DFT results

TASK gives near-interface Al_Zr in an a-ZrO2/a-Al2O3 stack (0.7 Å into the amorphous ZrO2 from interface 1, at a site bonded to 7 O) (remark: one site in one model; one charge is only metastable; includes a wider rearrangement of the stack; not converged with the cell's size; the same calculation in HSE06 missed its lab check) a transition level above valence band of amorphous ZrO2 (0/-1) of -0.18 eV.